{"formula": "orthorhombic NiPS", "sg": "Pca2_1", "xc": "optB88-vdW", "density of states within about 0.4 eV of the Fermi level [states/eV per atom]": 0.576}
{"formula": "monoclinic ZnSc4S2", "sg": "P2_1/m", "xc": "SG4", "density of states within about 0.4 eV of the Fermi level [states/eV per atom]": 0.675}
{"formula": "rhombohedral Cu4Pt3", "sg": "R3", "case": "point defect Co_Cu (site 1 of 2), 1 in 16", "xc": "DFT (PBEsol)", "density of states within about 0.4 eV of the Fermi level [states/eV per atom]": 0.742, "spin polarisation near the Fermi level [%]": -12.30, "net spin moment of the cell [μB]": 2.556, "largest spin moment on one atom [μB]": 1.701}
{"formula": "cubic CuAgYMg", "sg": "F-43m", "case": "point defect V_Ag⁰, 32-atom cell", "xc": "HSE03", "density of states within about 0.4 eV of the Fermi level [states/eV per atom]": 0.612}
{"formula": "tetragonal Bi2UY", "sg": "P4/mmm", "xc": "HSE06 hybrid DFT", "density of states within about 0.4 eV of the Fermi level [states/eV per atom]": 0.540, "spin polarisation near the Fermi level [%]": 68.29, "largest spin moment on one atom [μB]": 2.541}
{"formula": "cubic Cr5V3", "sg": "Im-3m", "xc": "r²SCAN+rVV10", "density of states within about 0.4 eV of the Fermi level [states/eV per atom]": 0.763}
{"formula": "tetragonal AgPd2W", "sg": "P4/mmm", "case": "point defect Au_Ag, 25% Au", "xc": "rMGGAC", "density of states within about 0.4 eV of the Fermi level [states/eV per atom]": 0.551}
{"formula": "trigonal Al9Cu2Ni2Pt2", "sg": "P-3m1", "case": "point defect Sn_Al (next to 6 Ni), 1 in 27", "xc": "r²SCAN+SOC", "density of states within about 0.4 eV of the Fermi level [states/eV per atom]": 0.196}
{"formula": "orthorhombic Pt3Mg", "sg": "Cmmm", "xc": "TM", "density of states within about 0.4 eV of the Fermi level [states/eV per atom]": 0.665}
{"formula": "cubic Al8Ir4V3", "sg": "Pm-3m", "xc": "MS-PBEl", "density of states within about 0.4 eV of the Fermi level [states/eV per atom]": 0.546, "spin polarisation near the Fermi level [%]": 43.39, "largest spin moment on one atom [μB]": 2.131}
{"formula": "orthorhombic ScTeS", "sg": "Cmcm", "case": "point defect Br_Te, 1 in 12", "xc": "r2SCAN meta-GGA", "density of states within about 0.4 eV of the Fermi level [states/eV per atom]": 0.289}
{"formula": "Nb2Te3", "sg": "P21/m", "xc": "r2SCAN meta-GGA", "density of states within about 0.4 eV of the Fermi level [states/eV per atom]": 0.485}
{"formula": "cubic AlRhRuSi", "sg": "F-43m", "case": "point defect Ru_Al⁰, 32-atom cell", "xc": "AM05", "density of states within about 0.4 eV of the Fermi level [states/eV per atom]": 0.494}
{"formula": "trigonal Bi2VZr3Hf3", "sg": "P31m", "case": "point defect Ta_Zr, 1 in 9", "xc": "HSE06 hybrid DFT", "remark": "doubtful: the cells may differ in a second way, such as a distortion that only some of them made, so their differences needn't come from the stated change", "density of states within about 0.4 eV of the Fermi level [states/eV per atom]": 0.512}
{"formula": "cubic CuIrMo6", "sg": "Pm-3", "case": "point defect V_Mo⁰, 32-atom cell", "xc": "r²SCAN+SOC", "density of states within about 0.4 eV of the Fermi level [states/eV per atom]": 0.898}
{"formula": "Ta2W2SSe7", "sg": "Pm", "case": "neutral Cu interstitial, 24-atom cell", "xc": "HSE12s", "density of states within about 0.4 eV of the Fermi level [states/eV per atom]": 0.317}